compound & space group & case & theory & result \\
\hline
Cr$_2$SbO$_6$ & P4$_2$/mnm & - & PBE+U & heat of formation -2.1 eV/atom \\
KLaTi$_2$O$_6$ & Pmm2 & -2.4% strain applied along the [001] axis & DFT-PBE & V/N 12 A^3/atom \\
PtNi3Al4 & Pm & +1% uniaxial strain along [010] & DFT-PBEsol & average DOS within approximately ±0.2 eV of the Fermi level 0.358 states/eV per atom; E(ε) − E(0) 0.853 meV/atom; longitudinal stress in uniaxial tension (+) or compression (−) 2.130 GPa \\
HfTi$_2$VO$_8$ & P-4m2 & +3.6% isotropic strain within the (001) plane & DFT-PBEsol & relative change in the (001) interplanar spacing -4.219 % \\
CoAl4 & I4/m & +0.8% uniaxial strain along [001] & DFT-PBEsol & average DOS within approximately ±0.2 eV of the Fermi level 0.474 states/eV per atom; E(ε) − E(0) 0.413 meV/atom; longitudinal stress in uniaxial tension (+) or compression (−) 1.185 GPa \\
spinel cadmium aluminate & - & +0.8% strain applied along the [001] axis & MACE-MPA-0 (machine-learned potential) & V/N 11 A^3/atom \\
Co$_3$NiSi$_8$ & Cmmm & 16 GPa & rSCAN & average DOS within approximately ±0.4 eV of the Fermi level 0.240 states/eV per atom \\
MoSTe & R3m & - & DFT (LDA) & heat of formation -0.7 eV/atom \\